Simulation summary

α-alumina (R-3c, rhombohedral), Cl–Ge complex (Cl(O)–Ge(Al)), charge -1, spin 1/2, about C1 symmetry, nucleus: Al with 5 O at 1.80 to 1.99 Å and 1 Cl at 2.12 Å, 4.4 Å from the atom with the most spin | r2SCAN on HSE06 geometries | ²⁷Al quadrupolar coupling constant: -4.71 MHz | spin density integrated over the atom's Voronoi cell: 0.008 electrons